DFT results

With r²SCAN+rVV10, we obtain for ScYCs2Te4 in P2/m, no. 10 an energy above hull of 9 meV/atom, a cohesive energy of 4.09 eV/atom, a density of 5.08 g/cm³ and a formation energy with spin-orbit coupling of -1.563 eV/atom.